Calculated properties

formula	symmetry	theory	magnetic moment per atom [μB per atom]
monoclinic Mg₂BN₂Br	C2/c	HSE06 hybrid DFT	0.00